optB88-vdW on rev-vdW-DF2 geometries predicts that an ordered monolayer of the amine C8H19N (R-NH2 → RNH2*, R = octyl) on bare Cu(110) surface (3.72 molecules per square nanometre, with 1 in the computational cell) (remark: this kind of calculation missed its lab check; such changes were mostly too negative; noisy by about 0.05 eV; a thicker slab binds a little more weakly) has a work function change upon coating of -2.09 eV.
optB88-vdW on rev-vdW-DF2 geometries predicts that an ordered monolayer of the amine C10H6F17N (R-NH2 → RNH2*, R = 1H,1H,2H,2H-perfluorodecyl) on clean (-111) surface of monoclinic ZrO2 (3.38 molecules per square nanometre, with 3 in the computational cell) (remark: this kind of calculation missed its lab check; such changes were mostly too negative) has a ΔΦ (vacuum level shift, no band bending) of -1.05 eV.
rev-vdW-DF2 gives an ordered monolayer of the alkyne C12H5F17 (R-C≡CH → RCC* + ½ H2, R = 1H,1H,2H,2H-perfluorodecyl) on bare Al(111) (3.63 molecules per nm², 1 per cell) (remark: this kind of calculation missed its lab check; such changes were mostly too negative; a thicker slab binds a little more weakly) a work function change upon coating of 0.49 eV.
optB88-vdW on rev-vdW-DF2 geometries predicts that an ordered monolayer of the amine C18H39N (R-NH2 → RNH2*, R = octadecyl) on bare Ni(111) surface (5.5 molecules per square nanometre, with 2 in the computational cell) (remark: this kind of calculation missed its lab check; such changes were mostly too negative; noisy by about 0.05 eV) has a work function change upon coating of -3.37 eV.
optB88-vdW on rev-vdW-DF2 geometries gives an ordered monolayer of the thiol C11H22S (R-SH → RS* + H*, R = undec-10-enyl, H* on a surface anion) on pristine (10-10) face of GaN (3.04 molecules per square nanometre, with 1 in the computational cell) (remark: this kind of calculation missed its lab check; such changes were mostly too negative) a ΔΦ (vacuum level shift, no band bending) of 0.00 eV.
BEEF-vdW on rev-vdW-DF2 geometries gives an ordered monolayer of the carboxylic acid C8H8O2 (R-COOH → RCOO* + ½ H2, R = benzyl) on bare Co(0001) surface (4.76 molecules per square nanometre, with 2 in the computational cell) (remark: this kind of calculation missed its lab check; such changes were mostly too negative) a work function change upon coating of -1.17 eV.
rev-vdW-DF2 predicts that an ordered monolayer of the sulfonic acid C10H5F17O3S (R-SO3H → RSO3* + H*, R = 1H,1H,2H,2H-perfluorodecyl, H* on a surface anion) on bare α-Al2O3(1-102) (3.08 molecules per nm², 3 per cell) (remark: this kind of calculation missed its lab check; such changes were mostly too negative) has a ΔΦ (vacuum level shift, no band bending) of 0.60 eV.
r2SCAN+rVV10 on rev-vdW-DF2 geometries gives an ordered monolayer of the sulfonic acid C18H38O3S (R-SO3H → RSO3* + ½ H2, R = octadecyl) on bare Pt(111) surface (4.28 molecules per square nanometre, with 2 in the computational cell) (remark: this kind of calculation missed its lab check; such changes were mostly too negative; includes a rearrangement of the surface) a work function change upon coating of -1.42 eV.
rev-vdW-DF2 predicts that an ordered monolayer of the alcohol C8H18O (R-OH → RO* + H*, R = octyl, H* on a surface anion) on clean rutile GeO2(110) (4.2 molecules per square nanometre, with 3 in the computational cell) (remark: this kind of calculation missed its lab check; sensitive to the slab's thickness; such changes were mostly too negative; protons moved, so the layer isn't quite the equation's product) has a ΔΦ (vacuum level shift, no band bending) of -2.31 eV.
BEEF-vdW on rev-vdW-DF2 geometries gives an ordered monolayer of the thiol C6HF5S (R-SH → RS* + ½ H2, R = pentafluorophenyl) on bare Mo(110) (3.58 molecules per nm², 2 per cell) (remark: this kind of calculation missed its lab check; such changes were mostly too negative) a work function change upon coating of 0.41 eV.
r2SCAN+rVV10 on rev-vdW-DF2 geometries predicts that an ordered monolayer of the alcohol C8H18O (R-OH → RO* + ½ H2, R = octyl) on bare Ir(111) surface (5.24 molecules per square nanometre, with 1 in the computational cell) (remark: this kind of calculation missed its lab check; such changes were mostly too negative) has a work function change upon coating of -1.30 eV.
BEEF-vdW on rev-vdW-DF2 geometries gives an ordered monolayer of the thiol C10H5F17S (R-SH → RS* + H*, R = 1H,1H,2H,2H-perfluorodecyl, H* on a surface anion) on clean rutile SnO2(110) (1.86 molecules per square nanometre, with 2 in the computational cell) (remark: this kind of calculation missed its lab check; sensitive to the slab's thickness; such changes were mostly too negative) a ΔΦ (vacuum level shift, no band bending) of -0.46 eV.
BEEF-vdW on rev-vdW-DF2 geometries gives an ordered monolayer of the carboxylic acid C12H25NO2 (R-COOH → RCOO* + H*, R = 11-aminoundecyl, H* on a surface anion) on pristine (111) face of Cu2O (4.84 molecules per square nanometre, with 3 in the computational cell) (remark: this kind of calculation missed its lab check; such changes were mostly too negative; a non-stoichiometric surface may be more stable; not every molecule is bonded to the surface; protons moved, so the layer isn't quite the equation's product; includes a rearrangement of the surface) a ΔΦ (vacuum level shift, no band bending) of -2.22 eV.
rev-vdW-DF2 predicts that an ordered monolayer of the alkyne C6H10 (R-C≡CH → RCC* + ½ H2, R = butyl) on bare Ag(111) surface (4.63 molecules per square nanometre, with 1 in the computational cell) (remark: this kind of calculation missed its lab check; such changes were mostly too negative) has a work function change upon coating of -1.60 eV.
BEEF-vdW on rev-vdW-DF2 geometries predicts that an ordered monolayer of the carboxylic acid C3H6O2 (R-COOH → RCOO* + ½ H2, R = ethyl) on bare Rh(111) surface (5.36 molecules per square nanometre, with 1 in the computational cell) (remark: this kind of calculation missed its lab check; such changes were mostly too negative) has a work function change upon coating of -1.51 eV.
rev-vdW-DF2 predicts that an ordered monolayer of the aminosilane C14H16F17NSi (O-H* + R-SiMe2(NMe2) → O-SiMe2R* + HNMe2, R = 1H,1H,2H,2H-perfluorodecyl) on 4H-polytype SiC(0001) with every topmost Si atom bearing one OH (3.05 molecules per square nanometre, with 1 in the computational cell) (remark: this kind of calculation missed its lab check; on the hexagonally stacked one of this polytype's two terraces; such changes were mostly too negative; the uncoated slab has two close forms, which differ in work function; the reference surface relaxed to a lower form) has a ΔΦ (vacuum level shift, no band bending) of 0.96 eV.